Calculated properties

PbZrO3 in Amm2
functional: HSE06
maximum first-shell Pb–neighbour separation r$_{max}$: 2.641 Å